intermetallic VMnRuCo (110) surface (No. 216), t_film = 4.1 Å by r²SCAN+rVV10 (remark: doubtful) → work function 4.48 eV
AgMnSe2 (silver manganese selenide) (No. 164), (10-10) face, t_film = 9.8 Å by PBEsol → work function 5.13 eV
intermetallic ScHfAg (001) surface (No. 62), t_film = 12.1 Å by r²SCAN+D3(BJ)-ATM → work function 3.78 eV
intermetallic CaPdCd (010) surface (No. 62), t_film = 8.6 Å by r²SCAN+D3(BJ)-ATM → work function 3.46 eV
intermetallic Mg3Au2Ag2 (0001) surface (No. 166), t_film = 6.7 Å by PBEsol (remark: doubtful) → work function 3.93 eV
BaPd2SnSb (barium palladium tin antimonide) (No. 129), (100) face, t_film = 9.3 Å by MS-PBEl → work function 3.68 eV
TiAl3, (111) film, about 9 Å thick, with Ir for the outermost Al by v2-sregTM → work function 4.51 eV
intermetallic MgTiAu4 (110) surface (No. 123), t_film = 4.8 Å by HSE12s → work function 4.51 eV